Formula & Space group & Case & Method & Remark & Result \\
\hline
m-HfO$_2$ & - & Au interstitial & DD-RSH-CAM & a lower state may be missing; spin-orbit coupling matters here, and is left out; the carriers may be the host's own; less sure for a partly filled d or f shell; this method missed its lab check & (1-/1+) thermodynamic transition level above the valence band edge 4.64 eV; (1-/1+) thermodynamic transition level below the conduction band edge 2.15 eV \\
anosovite-type Ta$_3$N$_5$ & - & Si interstitial & HSE06 + a hydrogenic model with r²SCAN's band mass & a lower state may be missing; this method missed its lab check & (3+/4+) thermodynamic transition level above the valence band edge 2.21 eV; (3+/4+) thermodynamic transition level below the conduction band edge 0.06 eV; (2+/3+) thermodynamic transition level above the valence band edge 2.24 eV; (2+/3+) thermodynamic transition level below the conduction band edge 0.03 eV; (1+/2+) thermodynamic transition level above the valence band edge 2.26 eV; (1+/2+) thermodynamic transition level below the conduction band edge 0.01 eV \\
Ti on W's site beside O on Se's site in free-standing monolayer 2H-WSe2 & - & - & r²SCAN+rVV10 + spin-orbit coupling & such values missed their lab check & (1-/0) thermodynamic transition level above the valence band edge 0.41 eV; (1-/0) thermodynamic transition level below the conduction band edge 1.00 eV; absolute (0/-1) transition level (vacuum level = 0) -4.68 eV; (2-/1-) thermodynamic transition level above the valence band edge 1.37 eV; (2-/1-) thermodynamic transition level below the conduction band edge 0.04 eV; absolute (-1/-2) transition level (vacuum level = 0) -3.72 eV \\
wurtzite GaN & P63mc & interstitial Mo, in its lowest form at each charge & DFT-HSE06 & not checked against measurements & (1+/2+) thermodynamic transition level above the valence band edge 2.42 eV; linear pressure coefficient of ε(+2/+1) − E$_{VBM}$ -2 meV/GPa; pressure coefficient of the energy separation from the (+2/+1) level up to the CBM 40 meV/GPa \\
tetragonal PbTiO$_3$ & P4mm & substitutional As on the Pb site & DD-RSH-CAM & a lower state may be missing; this method missed its lab check & (0/1+) thermodynamic transition level above the valence band edge 2.81 eV; (0/1+) thermodynamic transition level below the conduction band edge 1.07 eV \\
isolated silicon adatom on an unsupported 2H-MoTe$_2$ monolayer & - & - & dielectric-dependent range-separated hybrid r²SCAN & the defect holds the carrier little better than the perfect sheet does; the same atoms are lower as another defect; a charge is only barely stable; such values missed their lab check & (1-/0) thermodynamic transition level above the valence band edge 1.80 eV; (1-/0) thermodynamic transition level below the conduction band edge 0.11 eV; absolute (0/-1) transition level (vacuum level = 0) -3.60 eV; (2-/1-) thermodynamic transition level above the valence band edge 2.09 eV; (2-/1-) thermodynamic transition level below the conduction band edge -0.19 eV; absolute (-1/-2) transition level (vacuum level = 0) -3.31 eV \\
monoclinic Ga$_2$O$_3$ & - & C interstitial & DD-RSH-CAM & a lower state may be missing; the host's gap may be too wide; this method missed its lab check & (2+/4+) thermodynamic transition level above the valence band edge 3.31 eV; (2+/4+) thermodynamic transition level below the conduction band edge 2.44 eV; (0/2+) thermodynamic transition level above the valence band edge 4.58 eV; (0/2+) thermodynamic transition level below the conduction band edge 1.17 eV \\
B-Ta$_2$O$_5$ & C2/c & substitutional Rh on the Ta site & r²SCAN with HSE06 band edges & less sure for a partly filled d or f shell; a charge may not be stable; the host's gap is unsure & (1+/2+) thermodynamic transition level above the valence band edge 0.70 eV; (1+/2+) thermodynamic transition level below the conduction band edge 4.04 eV \\
hexagonal La2O3 & P-3m1 & vacancy of La next to a vacancy of O, in its lowest form at each charge & DFT-HSE06 & not checked against measurements & (2-/1-) thermodynamic transition level above the valence band edge 4.42 eV; linear pressure coefficient of ε(-1/-2) − E$_{VBM}$ -2 meV/GPa; pressure coefficient of the energy separation from the (-1/-2) level up to the CBM 7 meV/GPa \\
ZrSiO$_4$ & I4$_1$/amd & H interstitial & G0W0 from r²SCAN + r²SCAN relaxation energies & a lower state may be missing; the host's gap may be too narrow; not converged with the cell's size; not checked against measurements & (1-/1+) thermodynamic transition level above the valence band edge 5.09 eV \\
c-Si & - & pair made of Ga at a substitutional site and Ga at a substitutional site, in its lowest form at each charge & DFT-HSE06 & - & (1-/0) thermodynamic transition level above the valence band edge 0.55 eV; linear pressure coefficient of ε(0/-1) − E$_{VBM}$ -15 meV/GPa; pressure coefficient of the energy separation from the (0/-1) level up to the CBM -2 meV/GPa \\
tetragonal rutile SnO$_2$ & - & pair made of substitutional N on the O site and an O-site vacancy, in its lowest form at each charge & DFT-r2SCAN & not checked against measurements & (1+/2+) thermodynamic transition level above the valence band edge 0.59 eV; linear pressure coefficient of ε(+2/+1) − E$_{VBM}$ -4 meV/GPa; pressure coefficient of the energy separation from the (+2/+1) level up to the CBM 58 meV/GPa \\
B4C & Cm & interstitial As & r²SCAN with HSE06 band edges & a lower state may be missing; the host's gap may be too narrow & (3-/1-) thermodynamic transition level above the valence band edge 3.49 eV; (3-/1-) thermodynamic transition level below the conduction band edge 0.31 eV \\
an extra Mo atom in amorphous Zn2SiO4 & - & mean over cells' lowest sites & PBEsol on r²SCAN geometries & not checked against measurements; a learned potential made the glass & (3+/4+) thermodynamic transition level above the valence band edge 0.83 eV \\
Si$_2$ON$_2$ & Cmc2$_1$ & W interstitial & r²SCAN with HSE06 band edges & a lower state may be missing; spin-orbit coupling matters here, and is left out; less sure for a partly filled d or f shell; an unsure finite-size correction; a charge may not be stable; the host's gap may be too narrow & (1+/2+) thermodynamic transition level above the valence band edge 3.06 eV; (1+/2+) thermodynamic transition level below the conduction band edge 3.56 eV \\
hafnon (HfSiO$_4$) & - & Hf-site vacancy, net spin 0 μB at charge -2 and 1 μB at charge -3 & DFT-r2SCAN & one charge is never the lowest (negative U); less sure for a partly filled level; this method missed its lab check & (3-/2-) thermodynamic transition level above the valence band edge 1.13 eV; (3-/2-) thermodynamic transition level below the conduction band edge 4.87 eV \\